First-principles data

| formula | space group | theory | result |
|---|---|---|---|
| Yb$_{2}$SrO$_{4}$ | Pnma | DFT (r2SCAN) | elastic stiffness constant C$_{44}$ 77.2 GPa; elastic stiffness constant C$_{55}$ 66.4 GPa; elastic stiffness constant C$_{66}$ 63.7 GPa |
| In$_{2}$Mg$_{3}$Sc$_{3}$ | Pm | DFT (r2SCAN) | density of states at the Fermi level 0.61 per eV per atom |